First-principles data

| Formula | Symmetry | System | Functional | Remark | Result |
|---|---|---|---|---|---|
| Ta<sub>3</sub>W<sub>4</sub>Mo | P4/mmm, no. 123 | niobium incorporated on the tantalum sublattice (site 2 of 2), sublattice concentration 1/12 | PET-MAD-S 1.6 (machine-learned potential) | - | substitution energy E<sub>sub</sub> 0.15 eV |
| (010) In<sub>2</sub>SnTeO<sub>8</sub> surface | Cmmm, no. 65 | film thickness 10.5 Å | DFT-LDA | doubtful: it includes the strain energy of another functional's geometry | E<sub>surf</sub> 0.71 J m⁻² |
| Ba<sub>4</sub>Cu<sub>8</sub>Te<sub>3</sub>Se<sub>5</sub> | Pm, no. 6 | - | GGA-PBEsol | - | volume 22.3 Å^3/atom |
| LaYZn2In2 | P-3m1 | (11-20)-oriented surface, 7.0-Å-thick slab | r2SCAN+rVV10+SOC | - | calculated electronic band gap 0.00 eV |